Calculated properties

When the gas-phase ion-pair formation e⁻ + MoO(Me-amd) → MoO⁺ + Me-amd⁻ + e⁻ (Me-amd: N,N'-dimethylacetamidinato) is calculated with B2GP-PLYP-D3(BJ)//ωB97X-D3(BJ) (remark: not checked against measurements; a ground state's spin is unsure), the thermodynamic threshold (T = 0 K) is 10.45 eV.